{"formula": "Nb2Pd3Se8", "sg": "Pbam", "case": "+2% biaxial strain in the (001) plane, other dimensions held", "xc": "rev-vdW-DF2", "computed VBM–CBM gap [eV]": 0.64}
{"formula": "CuCo", "sg": "P-6m2", "case": "+1.5% biaxial strain in the (10-10) plane", "xc": "LDA (VWN)", "D(E) averaged from about 0.2 eV below to about 0.2 eV above E_F [states/eV per atom]": 1.133, "mean Fermi velocity ⟨v_F⟩ [10⁵ m/s]": 2.913, "spin polarization ratio near the Fermi energy [%]": -67.46, "largest local spin magnetic moment μ_spin [μB]": 1.542}
{"formula": "Mo3TaTi2", "sg": "Cmmm", "case": "+1% biaxial strain in the (001) plane", "xc": "GGA-PBEsol", "lattice constant a [Å]": 3.208, "b lattice parameter [Å]": 4.638, "unit cell dimension c [Å]": 12.81, "theoretical density [g/cm³]": 9.835, "average nearest-neighbor distance ⟨d_NN⟩ [Å]": 2.656, "smallest first-neighbour distance of molybdenum [Å]": 2.628}
{"formula": "Ba2YNbO6 (BYNO)", "sg": "Fm-3m", "xc": "GGA-PBE", "lowest zone-centre optic mode frequency (negative when imaginary) [cm^-1]": -87.78, "average high-frequency dielectric constant": 4.800, "static refractive index n(0) averaged over directions": 2.191, "signed birefringence (n_ε − n_ω)": 0.000}